Calculated properties

InGaZnO4 in the amorphous phase, In atom (with a share of the trapped electrons; neighbours O at 2.19, 2.20, 2.23, 2.24 and 2.28 Å; nearest metal Ga at 2.95 Å; 1.85 Å from the defect) at an O vacancy (charge 0; the missing O was bonded to 3 In and 1 Ga; nearest metals Ga at 1.4 Å, In at 1.9 Å, In at 2.2 Å, In at 2.6 Å and Ga at 3.4 Å) by HSE06 ΔSCF on r2SCAN geometries (remark: not checked against measurements; a learned potential made the glass) -> In 3d core-level binding energy shift relative to the In average in the defect-free film -0.22 eV